DFT results

rigid-ion Morse (force field) gives ScAlO₃ in #15 (remark: without LO-TO splitting) an ω_max(Γ) of 871 cm-1.
MACE-MPA-0 (machine-learned potential) predicts that Ni₅Au₇AgSn₃ in #38 (remark: without LO-TO splitting) has an ω_max(Γ) of 197 cm-1.